With HSE06 + transition-state theory with a kT/h prefactor, we obtain for a Si dangling bond (backed by three Si, a centre of the Pb family) near the interface of SiO2/Si(001) interface (model 2) (1.2 Å into the Si from interface 2, total charge 0, reaction: Si-H + NH3 → Si-NH2 + H2) (remark: one path at one site in one model; the bonds that change differ from those named; the products have a lower arrangement; not checked against measurements) a log10(k_rev/s⁻¹) with zero-point energy correction at 125 °C of 5.7 and a log10(k_rev/s⁻¹) with zero-point energy correction at 400 °C of 8.8.
Calculations on a regular In-O bond in the near-interface region of Al2O3 on the cation-terminated (001) surface of In0.5Ga0.5As (0.5 Å into the amorphous Al2O3 from interface 1, the upper cation-terminated (001) face of In0.5Ga0.5As against Al2O3, total charge 0, reaction: among the atoms of In-O + HF, a step that breaks In-O and F-H and forms O-H) with r²SCAN+rVV10 + transition-state theory with a kT/h prefactor (remark: one path at one site in one model; a more direct path may be much lower; not checked against measurements) yield a log10(k_rev/s⁻¹) with zero-point energy correction at 125 °C of -0.2 and a log10(k_rev/s⁻¹) with zero-point energy correction at 400 °C of 5.4.
Calculations on an O vacancy near the interface of HfO2/SiO2 on the Si(110) substrate (4.8 Å into the amorphous HfO2 from interface 2, the first interface of SiO2 with HfO2, total charge +1, reaction: H in the O vacancy → the vacancy + H on a nearby anion) with HISS + transition-state theory with a kT/h prefactor (remark: one path at one site in one model; the products have a lower arrangement; not checked against measurements) yield a log10(k_rev/s⁻¹) with zero-point energy correction at 125 °C of 10.1 and a log10(k_rev/s⁻¹) with zero-point energy correction at 400 °C of 11.5.